| Compound | Space group | Method | Conduction-band Fröhlich electron–phonon coupling constant | Hole–LO-phonon Fröhlich coupling αh | Average ħω_LO [meV] |
|---|---|---|---|---|---|
| La₃Si₂O₇Cl₃ | No. 4 | DFT (r2SCAN) | 18.1 | 8.31 | 45 |